ZnVO3 [Pnma], (001) slab, 10.1 Å thick
functional: AM05
density of states within about 0.2 eV of the Fermi energy: 0.344 states/eV per atom
spin polarization near E_F: 97.74 %
largest atomic spin magnetic moment: 1.333 μ_B

Cs2TaBr6 [Fm-3m], (110) slab, 15.1 Å thick
functional: r²SCAN
density of states within about 0.2 eV of the Fermi energy: 1.264 states/eV per atom

ZrTiGeSi3 [C2]
functional: WC
density of states within about 0.2 eV of the Fermi energy: 0.362 states/eV per atom

Cr5Ir [P4/mmm], (110) slab, 6.0 Å thick
functional: r²SCAN
remark: doubtful
density of states within about 0.2 eV of the Fermi energy: 0.840 states/eV per atom
spin polarization near E_F: 34.06 %
largest atomic spin magnetic moment: 2.866 μ_B